First-principles data

According to PET-OMat-S (machine-learned potential), a (001)-oriented surface of perovskite MnTiO₃ (10.2 Å thick film) (remark: not the ground state) has a surface energy γ of 0.81 J/m2.